Simulation summary

MoNBr₃* → MoBr₃* + N* on the Mo/N-terminated β-Mo₂N(001) surface by rev-vdW-DF2 (remark: the barrier may be far too high, as the path may not begin at the reactant's lowest pose; a reactant or product has no intact minimum; further bonds break past the saddle) → magnitude of the transition state's imaginary frequency (rigid slab) 31 cm-1, net Bader charge on the adsorbate in the transition state -1.94 e